Relaxed structures from a DFT study of the reaction B(CH3)3(g) → B(CH3)2* + CH3* (dissociative adsorption; B(CH3)2 goes to the Si rest atom and CH3 to the Si adatom) at an adatom and the nearest rest atom (bare Si and bare Si) on clean Si(111)-2×2 with adatoms

They can include metastable forms and reference structures, such as a clean host or a free molecule. Learned potentials proposed many of the starting structures, and made any amorphous part.

A slab (BC3H21Si99), relaxed in r2SCAN+rVV10 with the first 36 atoms held:
124
Lattice="13.3149 0 0 6.6575 11.5311 0 0 0 30" pbc="T T F"
H 0 0 6
H 6.657 0 6
H 3.329 1.922 6
H 9.986 1.922 6
H 6.658 3.844 6
H 13.315 3.844 6
H 3.329 5.766 6
H 9.986 5.766 6
H 6.657 7.687 6
H 13.315 7.687 6
H 9.986 9.609 6
H 16.644 9.609 6
Si 0 0 7.49
Si 6.657 0 7.49
Si 3.329 1.922 7.49
Si 9.986 1.922 7.49
Si 6.658 3.844 7.49
Si 13.315 3.844 7.49
Si 3.329 5.766 7.49
Si 9.986 5.766 7.49
Si 6.657 7.687 7.49
Si 13.315 7.687 7.49
Si 9.986 9.609 7.49
Si 16.644 9.609 7.49
Si 2.219 0 8.275
Si 8.877 0 8.275
Si 5.548 1.922 8.275
Si 12.205 1.922 8.275
Si 2.219 3.844 8.275
Si 8.877 3.844 8.275
Si 5.548 5.766 8.275
Si 12.205 5.766 8.275
Si 8.877 7.687 8.275
Si 15.534 7.687 8.275
Si 5.548 9.609 8.275
Si 12.205 9.609 8.275
Si 2.215 0.006 10.637
Si 5.548 1.922 10.589
Si 12.213 1.922 10.636
Si 2.215 3.838 10.638
Si 8.873 3.85 10.637
Si 5.555 5.766 10.637
Si 12.205 5.765 10.588
Si 8.873 7.681 10.636
Si 15.53 7.694 10.636
Si 5.548 9.609 10.587
Si 12.213 9.609 10.637
Si 15.531 11.525 10.637
Si 4.45 0.021 11.395
Si 7.743 1.922 11.395
Si 4.451 3.823 11.395
Si 11.109 3.865 11.394
Si 14.4 5.766 11.394
Si 4.45 7.709 11.393
Si 11.108 7.666 11.394
Si 7.743 9.609 11.393
Si 17.766 11.51 11.393
Si 1.109 1.922 11.46
Si 7.767 5.766 11.46
Si 14.425 9.609 11.461
Si 4.474 0.063 13.748
Si 7.694 1.922 13.748
Si 4.475 3.781 13.748
Si 11.135 3.91 13.747
Si 14.347 5.767 13.746
Si 11.134 7.619 13.745
Si 17.791 7.755 13.746
Si 7.689 9.609 13.745
Si 17.793 11.463 13.745
Si 14.421 1.922 13.837
Si 7.768 5.768 13.837
Si 14.426 9.607 13.837
Si 9.991 1.921 14.175
Si 16.642 5.769 14.175
Si 9.984 9.605 14.175
Si 0.004 0.004 14.659
Si 3.32 1.922 14.651
Si 13.319 3.84 14.659
Si 6.662 3.851 14.651
Si 9.98 5.764 14.659
Si 6.659 7.682 14.658
Si 13.317 7.694 14.659
Si 16.638 9.611 14.659
Si 13.318 11.524 14.651
Si 9.99 1.929 16.447
Si 16.637 5.776 16.446
Si 9.981 9.61 16.447
Si 6.606 0.09 17.047
Si 3.429 1.925 17.046
Si 6.604 3.758 17.047
Si 13.236 3.978 17.063
Si 10.139 5.771 17.062
Si 13.238 7.557 17.062
Si 6.58 7.825 17.062
Si 16.798 9.611 17.062
Si 19.891 11.4 17.062
Si 8.946 0.098 17.578
Si 12.101 1.924 17.574
Si 8.944 3.753 17.578
Si 15.582 3.954 17.578
Si 5.43 5.781 17.578
Si 15.584 7.603 17.575
Si 8.927 7.779 17.574
Si 12.087 9.599 17.578
Si 8.922 11.428 17.579
Si 5.547 1.923 18.068
Si 12.205 5.768 18.189
Si 18.862 9.611 18.192
Si 9.997 1.923 18.855
Si 16.638 5.778 18.855
Si 9.978 9.602 18.855
H 7.366 0.519 20.342
H 3.423 1.048 20.348
B 5.546 1.923 20.26
H 3.428 2.815 20.343
H 7.376 3.311 20.344
H 5.849 4.201 20.345
H 12.488 11.175 20.351
C 6.322 0.568 20.676
C 3.984 1.931 20.676
C 6.331 3.274 20.674
H 6.353 0.524 21.774
H 3.931 1.934 21.774
H 6.359 3.32 21.773

A slab (BC3H21Si99), relaxed in r2SCAN+rVV10 with the first 36 atoms held:
124
Lattice="13.3149 0 0 6.6575 11.5311 0 0 0 30" pbc="T T F"
H 0 0 6
H 6.657 0 6
H 3.329 1.922 6
H 9.986 1.922 6
H 6.658 3.844 6
H 13.315 3.844 6
H 3.329 5.766 6
H 9.986 5.766 6
H 6.657 7.687 6
H 13.315 7.687 6
H 9.986 9.609 6
H 16.644 9.609 6
Si 0 0 7.49
Si 6.657 0 7.49
Si 3.329 1.922 7.49
Si 9.986 1.922 7.49
Si 6.658 3.844 7.49
Si 13.315 3.844 7.49
Si 3.329 5.766 7.49
Si 9.986 5.766 7.49
Si 6.657 7.687 7.49
Si 13.315 7.687 7.49
Si 9.986 9.609 7.49
Si 16.644 9.609 7.49
Si 2.219 0 8.275
Si 8.877 0 8.275
Si 5.548 1.922 8.275
Si 12.205 1.922 8.275
Si 2.219 3.844 8.275
Si 8.877 3.844 8.275
Si 5.548 5.766 8.275
Si 12.205 5.766 8.275
Si 8.877 7.687 8.275
Si 15.534 7.687 8.275
Si 5.548 9.609 8.275
Si 12.205 9.609 8.275
Si 2.215 0.006 10.637
Si 5.548 1.922 10.589
Si 12.213 1.922 10.637
Si 2.215 3.838 10.637
Si 8.873 3.85 10.637
Si 5.555 5.766 10.637
Si 12.205 5.766 10.588
Si 8.873 7.681 10.637
Si 15.53 7.694 10.637
Si 5.548 9.609 10.588
Si 12.213 9.609 10.637
Si 15.531 11.525 10.637
Si 4.45 0.021 11.394
Si 7.743 1.922 11.394
Si 4.45 3.823 11.394
Si 11.108 3.865 11.394
Si 14.4 5.766 11.394
Si 4.45 7.709 11.395
Si 11.108 7.666 11.394
Si 7.743 9.609 11.395
Si 17.766 11.51 11.394
Si 1.109 1.922 11.459
Si 7.767 5.766 11.459
Si 14.425 9.609 11.459
Si 4.474 0.064 13.747
Si 7.694 1.923 13.747
Si 4.475 3.78 13.747
Si 11.135 3.911 13.747
Si 14.347 5.767 13.747
Si 11.134 7.62 13.747
Si 17.791 7.755 13.747
Si 7.689 9.609 13.747
Si 17.793 11.464 13.747
Si 14.422 1.923 13.835
Si 7.768 5.769 13.835
Si 14.425 9.608 13.835
Si 9.99 1.922 14.174
Si 16.642 5.768 14.174
Si 9.985 9.606 14.174
Si 3.32 1.922 14.649
Si 6.661 3.852 14.649
Si 13.319 11.525 14.649
Si 0.004 0.006 14.658
Si 13.319 3.839 14.658
Si 9.979 5.765 14.658
Si 6.659 7.682 14.658
Si 13.317 7.694 14.658
Si 16.636 9.611 14.658
Si 9.988 1.927 16.446
Si 16.638 5.775 16.446
Si 9.98 9.61 16.446
Si 6.605 0.091 17.045
Si 3.431 1.925 17.045
Si 6.603 3.757 17.045
Si 13.238 3.975 17.061
Si 10.135 5.77 17.061
Si 13.238 7.559 17.061
Si 6.583 7.82 17.061
Si 16.793 9.611 17.06
Si 19.894 11.404 17.06
Si 8.944 0.098 17.577
Si 12.099 1.924 17.574
Si 8.942 3.752 17.577
Si 15.582 3.952 17.577
Si 5.43 5.778 17.577
Si 15.584 7.601 17.574
Si 8.928 7.78 17.574
Si 12.087 9.601 17.577
Si 8.923 11.428 17.577
Si 5.547 1.923 18.07
Si 12.204 5.767 18.181
Si 18.862 9.611 18.181
Si 9.995 1.924 18.855
Si 16.638 5.776 18.855
Si 9.98 9.603 18.855
B 5.548 1.923 20.27
H 3.402 2.746 20.342
H 7.334 3.368 20.342
H 12.564 11.184 20.341
H 7.41 0.581 20.366
H 3.455 0.98 20.367
H 5.778 4.206 20.367
C 6.361 0.59 20.684
C 3.987 1.884 20.685
C 6.295 3.293 20.685
H 6.377 0.534 21.782
H 3.932 1.898 21.783
H 6.335 3.334 21.783
